Simulation summary

compound  symmetry  system  theory  remark  binding energy (positive if they attract) (Fermi level at the host's own trapped hole's level) [eV]
polar orthorhombic hafnium dioxide  Pca2₁  La–F defect pair (La(Hf)–F(O))  HSE06 hybrid DFT  the host may rearrange around F_O–La_Hf(+2); the host may rearrange around La_Hf(+2)  0.02